Task: estimate the r²SCAN result for AgB3O5 [Pna21, No. 33].
Answer: bandgap (r2SCAN, SOC not included) 3.17 eV

Task: estimate the r2SCAN+rVV10 result for Na2Pt(OH)6 [P-3, No. 147].
Answer: elastic tensor component C15 4.2 GPa

Task: estimate the r²SCAN result for SrPd3Ga9 [C2/m].
Answer: DOS at the Fermi level 0.27 per eV per atom

Task: estimate the r²SCAN result for V2FeIr9 [P4/mmm, No. 123].
Answer: heat of formation -0.40 eV per atom

Task: estimate the r2SCAN shifted to the HSE06 gap result for Sm3WO6(BO3) [P63, No. 173] (remark: 4f levels left out).
Answer: photon energy at which the direct absorption coefficient reaches 1 μm⁻¹ 5.09 eV, calculated energy difference ΔE (absorption onset minus band gap) 0.20 eV, photon energy at which the direct absorption coefficient reaches 10 μm⁻¹ 5.44 eV, α_direct at λ = 589 nm 0.00 per μm and η_max of an ideal 0.5 μm thick solar cell (direct transitions only) 0.0 %

Task: estimate the r2SCAN+U shifted to the HSE06 gap result for TlMnAlF6 [Imma, No. 74].
Answer: photon energy at which the direct absorption coefficient reaches 1 μm⁻¹ 4.80 eV, calculated energy difference ΔE (absorption onset minus band gap) 0.13 eV, photon energy at which the direct absorption coefficient reaches 10 μm⁻¹ 7.31 eV, α_direct at λ = 589 nm 0.00 per μm and η_max of an ideal 0.5 μm thick solar cell (direct transitions only) 0.0 %

Q: What does r2SCAN+U give for CrTi2(PO4)3 [C2/c]?
A: The ρ_calc is 3.22 g cm⁻³.

Task: estimate the r²SCAN result for Sc2Ni2Zn [Immm, No. 71].
Answer: mean atoms-in-molecules (AIM) charge on Sc 1.49 e, mean atoms-in-molecules (AIM) charge on Ni -1.23 e and mean atoms-in-molecules (AIM) charge on Zn -0.52 e